## Mg3CdO4 in Pmmm, holes
HSE06 with spin–orbit coupling results
Seebeck coefficient at 900 K and a carrier concentration of 1e+18 cm⁻³: 722 uV/K
Seebeck coefficient at 900 K and a carrier concentration of 1e+19 cm⁻³: 523 uV/K
Seebeck coefficient at 900 K and a carrier concentration of 1e+20 cm⁻³: 326 uV/K
Seebeck coefficient at 900 K and a carrier concentration of 1e+21 cm⁻³: 145 uV/K